Within DFT (PBE), monoclinic Pd$_5$Cu$_2$ (C2/m) (+5.4% shear strain between [100] and [010]) is found to have an average distance from each atom to its closest neighbor of 2.619 Å, a minimum first-shell coordination distance d$_{min}$ of Pd of 2.592 Å and a maximum distance from Pd to its first-shell neighbors of 2.870 Å.
monoclinic Rb$_2$O$_6$IBr (Cm) (on the lattice of Cs2O6IBr) was studied in DFT (PBEsol) (remark: doubtful), where its average distance from each atom to its closest neighbor equals 2.022 Å.
PbSiGeC (R3m) (on the lattice of SnSiGeC) was studied in DFT (PBE), where its average distance from each atom to its closest neighbor equals 2.094 Å and its mean Pb-site bond distance (CN = 3) equals 2.319 Å.
trigonal HfTiS$_4$ (P$\bar{3}$m1) (+2% biaxial strain in the (0001) plane, other dimensions held) was studied in PBE+D3(BJ), where its average distance from each atom to its closest neighbor equals 2.497 Å, its minimum first-shell coordination distance d$_{min}$ of S equals 2.460 Å and its maximum distance from S to its first-shell neighbors equals 2.535 Å.
monoclinic Sn$_2$GeSiN$_4$ (P2$_1$) (on the lattice of Zn2GeSiN4) was studied in DFT (PBEsol), where its average distance from each atom to its closest neighbor equals 1.842 Å and its mean Sn-site bond distance (CN = 4) equals 2.314 Å.
monoclinic Li$_4$RuIrO$_6$ (C2) (+2.4% biaxial strain in the (010) plane, other dimensions held) was studied in DFT (PBE), where its average distance from each atom to its closest neighbor equals 2.063 Å, its minimum first-shell coordination distance d$_{min}$ of O equals 2.019 Å and its maximum distance from O to its first-shell neighbors equals 2.282 Å.
Within DFT (PBEsol), TiO$_2$(B) (+2.4% biaxial strain in the (001) plane, other dimensions held) is found to have an average distance from each atom to its closest neighbor of 1.876 Å, a minimum first-shell coordination distance d$_{min}$ of Ti of 1.774 Å and a maximum distance from Ti to its first-shell neighbors of 2.150 Å.
hexagonal LaRu$_3$As$_2$ (P6/mmm) (+1.6% biaxial strain in the (0001) plane, other dimensions held) was studied in DFT (PBEsol), where its average distance from each atom to its closest neighbor equals 2.625 Å, its minimum first-shell coordination distance d$_{min}$ of La equals 3.317 Å and its maximum distance from La to its first-shell neighbors equals 3.705 Å.
Within rev-vdW-DF2, orthorhombic Ni$_2$OSI$_2$ (Pmm2) (+1.2% shear strain between [010] and [001]) is found to have an average distance from each atom to its closest neighbor of 2.349 Å, a minimum first-shell coordination distance d$_{min}$ of S of 2.243 Å and a maximum distance from S to its first-shell neighbors of 2.352 Å.
Si2GeSn (P3m1) (+2% biaxial strain in the (0001) plane, other dimensions held) was studied in DFT (PBE), where its average distance from each atom to its closest neighbor equals 2.515 Å, its minimum first-shell coordination distance d$_{min}$ of Ge equals 2.462 Å and its maximum distance from Ge to its first-shell neighbors equals 2.539 Å.
rhombohedral NaSbO$_3$ (R3c) was studied in DFT-LDA (remark: doubtful), where its average distance from each atom to its closest neighbor equals 2.024 Å, its lattice parameter c equals 13.24 Å and its mean Sb-site bond distance (CN = 6) equals 1.974 Å.
monoclinic HfGe$_2$Si$_3$N$_8$ (Pm) (+1.6% biaxial strain in the (100) plane, other dimensions held) was studied in DFT (PBEsol), where its average distance from each atom to its closest neighbor equals 1.794 Å, its minimum first-shell coordination distance d$_{min}$ of Hf equals 1.968 Å and its maximum distance from Hf to its first-shell neighbors equals 2.047 Å.